DFT results

crystal; symmetry; case; method; remark; result
orthorhombic Al2InN3; Pmn21, #31; -; r2SCAN; -; cell volume per atom 12 Å3/atom
RbNa4I5; C2/m; -; HSE03; -; calculated E_g 4.3 eV
CoAgCu5; P1; Fe substituting for Cu (next to 1 Ag, 1 Co and 10 Cu), 1 in 20; PBEsol; doubtful: the cells may be in different spin or electronic states, so their differences needn't come from the stated change; "spin polarization near the Fermi level -29.70 %; total spin moment per cell 6.031 μ_B"
orthorhombic Co2BaS3; Cmcm, #63; -; PBEsol+DMFT; -; "largest long-lived d-shell local moment in the paramagnetic state 0.988 μ_B; instantaneous d-shell moment (maximum over sites) 1.732 μ_B"
ScInN2; R3m; Ge substituting for N (site 1 of 8), 1 in 24; HSE06; -; "calculated max. energy gap near E_F 0.600 eV; calculated energy gap between occupied and unoccupied states 0.000 eV"
monoclinic Ni5Pt5Co2; C2/m, #12; neutral interstitial nitrogen atom, 36-atom supercell, elemental reference states; PBEsol; -; defect formation enthalpy ΔH_f 1.1 eV
orthorhombic Co2Fe4Mn; Fmm2, #42; -; MACE-MPA-0 (machine-learned potential); -; compression modulus 175 GPa
rhombohedral Al2Pd2Ti3; R-3m, #166; neutral palladium-on-titanium antisite defect (next to 6 Al, 4 Pd and 4 Ti), 28-atom supercell, elemental reference states; HSE06; doubtful: it includes the strain energy of another functional's geometry; defect formation enthalpy ΔH_f -0.9 eV
W3ReS4Se4; Pmm2; -; vdW-DF-C09; -; density of states within about 0.4 eV of the Fermi energy 0.231 states/eV per atom
Bi2Te3-type indium(III) telluride; -; zirconium-on-indium substitution, 1/14 substitution; vdW-DF3-opt1; doubtful: it includes the strain energy of another functional's geometry; substitutional energy -1.4 eV
half-Heusler NiScSb; -; -; PBEsol; -; cell volume per atom 18 Å3/atom
hexagonal Al3In2RhY3; P-62m, #189; -; optB88-vdW; doubtful; density of states within about 0.2 eV of the Fermi energy 0.415 states/eV per atom
Ba3Ag2Sn2; -; (001) film, about 8 Å thick (on the ordered crystal's own axes), with Si for the outermost Sn; rev-vdW-DF2; -; workfunction 2.6 eV
hexagonal Al3NiTa2; P63/mmc, #194; -; r2SCAN; -; "a-axis lattice constant 5.088 Å; unit-cell parameter c 7.804 Å; theoretical density 9.519 g/cc; mean nearest-neighbour (NN) spacing 2.577 Å; separation of the closest pair of atoms 2.447 Å"
rhombohedral Sn4AgCo2(10-11) slab; R-3m, #166; 10.7 Å thick film; PET-OMat-S (machine-learned potential); -; surface formation energy 0.7 J/m2
monoclinic In3Tl3Au6Ba2; Pm, #6; -; SevenNet-l3i5 (machine-learned potential); -; cell volume per atom 27 Å3/atom